First-principles data

Task: estimate the HSE result for KBS3 in Cc, #9.
Answer: theoretical bandgap energy 3.28 eV

Q: What does r2SCAN+D4 give for HgCdAsBr in Pmma?
A: The density is 6.28 g cm⁻³ and the energy above the lowest-energy combination of other phases is 11 meV per atom.

Task: estimate the r²SCAN result for BaLaGaO4 in I4mm.
Answer: total (electronic + ionic) dielectric constant 35.8

Task: estimate the r2SCAN+rVV10 result for BaAlGeF in P3m1, #156.
Answer: density 4.70 g cm⁻³, energy above the lowest-energy combination of other phases 121 meV per atom and cohesive energy per atom 4.54 eV/atom

Q: What does r2SCAN+D4 give for Ge2AsS2 in C2/m, #12?
A: The density is 3.85 g cm⁻³ and the energy above the lowest-energy combination of other phases is 48 meV per atom.

Task: estimate the r²SCAN result for Mg6NiGa2 in P-62m, #189 (non-spin-polarized).
Answer: volume per atom 18.5 Å^3/atom

Task: estimate the HSE result for KLiTiO3 in Cmcm, #63.
Answer: volume per atom 12.6 Å^3/atom

Task: estimate the r²SCAN result for Li3Al3SiCl16 in P-43n.
Answer: total (electronic + ionic) dielectric constant 3.5